Simulation summary

* amorphous HfO₂ with 6.7 OH/nm², reaction O-H* + Hf(NMe2)4 → O-Hf(NMe2)3* + HNMe2 (Hf(NMe2)4 = tetrakis(dimethylamido)hafnium) at a full inhibitor layer of hexafluoroacetylacetone (enol) (bound by Hhfac + OH* → C5HO2F6* + H2O; 2.5 per nm²), 1.19 nm² surface unit cell: r²SCAN+rVV10 (remark: not checked against measurements; a surface atom is drawn up, over an unknown barrier; an unconfirmed saddle; one patch of a glass that a learned potential made) transition-state energy (relative to the separated reactants) 1.41 eV, activation barrier (from the adsorbed state) 2.08 eV, shift of the transition-state energy by the inhibitor (inhibited less uninhibited surface, each at its best site) 3.46 eV
* In-Ga-Zn oxide (amorphous, 1:2:1 metal atomic ratio), Ga atom (neighbours O at 1.88, 1.88, 1.92, 2.07 and 2.21 Å; nearest metal In at 3.17 Å; 2.52 Å from the defect) at interstitial H (charge 0; as H on metal; nearest metals Zn at 1.7 Å, Ga at 2.5 Å, Ga at 2.8 Å, Ga at 2.9 Å and In at 2.9 Å): LAK on r²SCAN geometries (remark: a learned potential made the glass; this form is never the stable one in HSE06) net s spin on the atom (in its PAW sphere) -0.002 electrons, net p spin on the atom (in its PAW sphere) -0.002 electrons, net d spin on the atom (in its PAW sphere) 0.000 electrons
* gaseous GeCp(OH), name: (cyclopentadienyl)(hydroxo)germanium: ωB97X-D3(BJ) shortest Ge-C distance (center to ligand) 2.220 Å, longest Ge-C distance (center to ligand) 2.926 Å, Ge-O distance 1.820 Å, Cp-Ge-O angle 120 degrees
* amorphous SiO₂ with 4.1 OH/nm², hexamethyldisilazane adsorbed, 1.45 nm² surface unit cell: rev-vdW-DF2//r²SCAN+rVV10 (remark: not checked against measurements; one patch of a glass that a learned potential made; the reference surface relaxed to a lower form; the slab has a lower form) molecular adsorption energy (negative if bound) -1.08 eV
* sigma-9 (114)[11̄0] symmetric tilt grain boundary in bcc Mo containing Pd, Mo substitutional site, 1.5 Å off the boundary plane, 1 solute/0.84 nm²: r2SCAN meta-GGA (remark: this method missed its lab check) segregation energy from a substitutional site in bulk Mo (negative if bound) -0.86 eV
* gas-phase protonolysis TS for TaI₅ + HCl → TaClI₄ + HI, along the singlet reaction coordinate: ωB97X-D3(BJ) H-I distance (forming bond) 1.82 Å, H-I Mayer bond order (forming bond) 0.55
* In-Ga-Zn oxide (amorphous, 1:3:2 metal atomic ratio), Ga atom (neighbours O at 1.81, 1.82 and 1.84 Å; H at 1.72 Å; nearest metal Zn at 2.94 Å; 1.72 Å from the defect) at an O vacancy holding one H (charge +1; as H on metal; the missing O was bonded to 1 In and 2 Ga; nearest metals Ga at 1.9 Å, Ga at 1.9 Å, In at 2.7 Å, Zn at 3.4 Å and In at 3.5 Å): r2SCAN meta-GGA (remark: such values missed their lab check; a learned potential made the glass) quadrupole coupling C_Q of ⁷¹Ga 26.6 MHz, field-gradient asymmetry η 0.68
* HfO₂:Si (Pca2₁, Si on 3.12% of cation sites), relaxed lattice parameters and positions (zero stress), one Hf₃₁SiO₆₄ SQS, no configurational averaging: r²SCAN+rVV10 mean static permittivity (at fixed strain) 22.3, static permittivity along the long axis a (at fixed strain) 19.3, static permittivity along b (at fixed strain) 25.0, static permittivity along the polar axis c (at fixed strain) 22.6